Computed values

PET-OMat-S (machine-learned potential) run on ScVB2O6 (R-3) (remark: without LO-TO splitting) finished: top zone-centre optical mode = 1175 cm-1
MACE-MPA-0 (machine-learned potential) run on Sr3Sc2HfO9 (P-3m1) (remark: without LO-TO splitting) finished: top zone-centre optical mode = 724 cm-1
SevenNet-l3i5 (machine-learned potential) run on CoNi4 (R-3m) (remark: without LO-TO splitting) finished: top zone-centre optical mode = 342 cm-1
DFT-PBEsol run on HfV2N (P4/nmm) (remark: without LO-TO splitting) finished: top zone-centre optical mode = 548 cm-1
SevenNet-0 (machine-learned potential) run on Co5Cu2 (C2/m) (remark: without LO-TO splitting) finished: top zone-centre optical mode = 241 cm-1
PET-MAD-S 1.6 (machine-learned potential) run on Ga4BPAs4 (Imm2) (remark: without LO-TO splitting) finished: top zone-centre optical mode = 597 cm-1
SevenNet-0 (machine-learned potential) run on SrCaSn2O6 (Pmn21) (remark: without LO-TO splitting) finished: top zone-centre optical mode = 684 cm-1
MACE-MPA-0 (machine-learned potential) run on Ca2Pd3AgSn4 (P-4m2) (remark: without LO-TO splitting) finished: top zone-centre optical mode = 180 cm-1